Simulation summary

Task: estimate the r²SCAN+rVV10 on rev-vdW-DF2 geometries result for an ordered monolayer of the thiol C4H10S (R-SH → RS* + H*, R = butyl, H* on a surface anion) on bare tetragonal SrTiO3(001), SrO-ended (coverage 3.3 molecules nm⁻², 1 per surface cell) (remark: this kind of calculation missed its lab check; such changes were mostly too negative).
Answer: surface-dipole contribution to the work function change on coating (vacuum-level step, no band bending) 2.37 eV

Task: estimate the optB88-vdW on rev-vdW-DF2 geometries result for an ordered monolayer of the silanetriol C10H7F17O3Si (O-H* + R-Si(OH)3 → O-Si(OH)2R* + H2O, R = 1H,1H,2H,2H-perfluorodecyl) on Si(111), with one OH on each top Si atom (coverage 2.23 molecules nm⁻², 2 per surface cell) (remark: this kind of calculation missed its lab check; such changes were mostly too negative; the silanes aren't cross-linked).
Answer: surface-dipole contribution to the work function change on coating (vacuum-level step, no band bending) 0.55 eV

Task: estimate the BEEF-vdW on rev-vdW-DF2 geometries result for an ordered monolayer of the thiol C12H23F3S (R-SH → RS* + ½ H2, R = 12,12,12-trifluorododecyl) on (111) face of bare rhodium (coverage 3.22 molecules nm⁻², 1 per surface cell) (remark: this kind of calculation missed its lab check; such changes were mostly too negative).
Answer: work-function modification Δϕ due to the coating -0.10 eV

Q: What does BEEF-vdW on rev-vdW-DF2 geometries give for an ordered monolayer of the amine C18H39N (R-NH2 → RNH2*, R = octadecyl) on bare rutile TiO2(110) (coverage 5.23 molecules nm⁻², 2 per surface cell) (remark: this kind of calculation missed its lab check; sensitive to the slab's thickness; such changes were mostly too negative; not every molecule is bonded to the surface)?
A: The surface-dipole contribution to the work function change on coating (vacuum-level step, no band bending) is -1.62 eV.

Q: What does BEEF-vdW on rev-vdW-DF2 geometries give for an ordered monolayer of the aminosilane C6H17NSi (O-H* + R-SiMe2(NMe2) → O-SiMe2R* + HNMe2, R = ethyl) on 4H-SiC(0001) surface with 1 ML OH (one per outermost Si atom) (coverage 2.44 molecules nm⁻², 1 per surface cell) (remark: this kind of calculation missed its lab check; on the hexagonally stacked one of this polytype's two terraces; such changes were mostly too negative; the uncoated slab has two close forms, which differ in work function)?
A: The surface-dipole contribution to the work function change on coating (vacuum-level step, no band bending) is -0.16 eV.

Task: estimate the r²SCAN+rVV10 on rev-vdW-DF2 geometries result for an ordered monolayer of the sulfonic acid C10H5F17O3S (R-SO3H → RSO3* + ½ H2, R = 1H,1H,2H,2H-perfluorodecyl) on (100) face of bare copper (coverage 2.25 molecules nm⁻², 1 per surface cell) (remark: this kind of calculation missed its lab check; such changes were mostly too negative).
Answer: work-function modification Δϕ due to the coating -1.09 eV

Task: estimate the rev-vdW-DF2 result for an ordered monolayer of the amine C4H11N (R-NH2 → RNH2*, R = butyl) on (0001) face of bare rhenium (coverage 3.81 molecules nm⁻², 1 per surface cell) (remark: this kind of calculation missed its lab check; such changes were mostly too negative).
Answer: work-function modification Δϕ due to the coating -2.68 eV

Task: estimate the r²SCAN+rVV10 on rev-vdW-DF2 geometries result for an ordered monolayer of the phosphonic acid C6H6F9O3P (R-PO(OH)2 → RPO3H* + ½ H2, R = 1H,1H,2H,2H-perfluorohexyl) on bare Pt(111) (2.5 molecules per nm², 1 per cell) (remark: this kind of calculation missed its lab check; such changes were mostly too negative).
Answer: work-function modification Δϕ due to the coating -0.18 eV